DFT results

With DFT-LDA, we obtain for Mn₄Cr₃(0 0 1) (I4/mmm) (film thickness 9.7 Å) (remark: doubtful: it includes the strain energy of another functional's geometry) a surface energy of 3.87 J/m². With r2SCAN meta-GGA, we obtain for In replacing Ag in Ag₂Pd₄La (I4/mmm) (site fraction 1/8) a density of states within about 0.4 eV of the Fermi level of 0.356 states/eV per atom. Calculations on Al₄InPAs₄ (Cm) with DFT-LDA yield a hole mass (harmonic mean over directions) of 0.230 m_e. With r2SCAN meta-GGA, we obtain for In2Ga2P3As (Cm) a volume of 23.6 Å³ per atom. Calculations on a neutral Sr vacancy (12-fold site) in SrLaO (P-1) (36-atom cell, from the pure elements) with HSE06 hybrid DFT (remark: doubtful: it includes the strain energy of another functional's geometry) yield a defect formation energy of 1.05 eV. With HSEsol, we obtain for Sn substituting for Cr in L12 CrPt3 (Pm-3m) (1 in 8) a density of states within about 0.4 eV of the Fermi level of 0.720 states/eV per atom, a spin polarisation near the Fermi level of 31.89 % and a largest spin moment on one atom of 3.461 μB. Calculations on IrFe₂(1 0 0) (C2/m) (film thickness 8.3 Å) with HSE06 hybrid DFT (remark: doubtful: it includes the strain energy of another functional's geometry) yield a surface energy of 2.60 J/m². With r2SCAN meta-GGA, we obtain for ZnPt₂ScLa (I4̄m2) a lattice constant a of 4.091 Å, a lattice constant c of 12.47 Å, a density of 10.17 g/cm³, a mean distance to the nearest neighbour of 2.790 Å and a shortest distance between two atoms of 2.687 Å.